At the r2SCAN level, VMoSi4 (space group Cmme) shows a formation energy of -0.43 eV per atom.

At the PBEsol level, a Zr-on-Hf substitution (next to 6 Au and 4 Rh) in Hf2RhAu3 (space group #99) (1-in-8 replacement) shows a near-Fermi-level density of states (DOS, window half-width ≈ 0.4 eV) of 0.450 states/eV per atom.

At the LDA level, a neutral missing S atom (site 4 of 7) in ordered Hf0.75Zr0.25S1.75Se0.25 (space group #6) (periodic cell with 24 atoms) (remark: doubtful) shows a M_tot per cell of 0.379 μ_B and a largest local magnetic moment (spin contribution) of 0.030 μ_B.

At the r2SCAN level, C substituting for N (site 1 of 2) in Zr4N3 (space group P-1) (1 in 12) shows a near-Fermi-level density of states (DOS, window half-width ≈ 0.4 eV) of 0.357 states/eV per atom.